According to HSE06@PBE, a neutral silicon antisite on the germanium site (6-fold site) in SnGe4SiN8 (space group #12) (periodic cell with 28 atoms) has a calculated largest energy gap near the Fermi level of 2.404 eV and a calculated HOMO-LUMO energy gap ΔE_HL of 2.404 eV.

According to r²SCAN+D3(BJ), Al2SeS (space group #187) has a calculated largest energy gap near the Fermi level of 1.600 eV and a calculated HOMO-LUMO energy gap ΔE_HL of 1.600 eV.